Computed values

## gas-phase ligand exchange AlH(CH3)2 + Si(CH3)3(N(CH3)2) → Al(N(CH3)2)(CH3)2 + SiH(CH3)3
ωB97M-V//ωB97X-D3(BJ) results
remark: not checked against measurements
ΔHr(T = 298 K): -38.0 kJ/mol
ΔG_rxn (100 °C, 1 bar): -31.9 kJ/mol
ΔG_rxn (200 °C, 1 bar): -30.5 kJ/mol
ΔG_rxn (300 °C, 1 bar): -29.2 kJ/mol
ΔG_rxn (400 °C, 1 bar): -27.8 kJ/mol

## SiCl(CH3)(OH)2 + H2O → SiCl(OH)3 + CH4 (gas-phase protonolysis)
PBE0-D3(BJ)//ωB97X-D3(BJ) results
ΔHr(T = 298 K): -96.9 kJ/mol